Simulation summary

potassium copper zirconium sulfide KCuZrS3 in Cmcm
functional: r2SCAN+rVV10
heat of formation: -1.50 eV/atom

Li2CaSiS4 in I-42m
functional: r2SCAN+rVV10
heat of formation: -1.53 eV/atom

CsRh4ZnGaAs2 in P4/mmm
functional: DFT-r2SCAN
heat of formation: -0.61 eV/atom

Y2ScIrW2O12 in P21
functional: DFT-r2SCAN
heat of formation: -2.81 eV/atom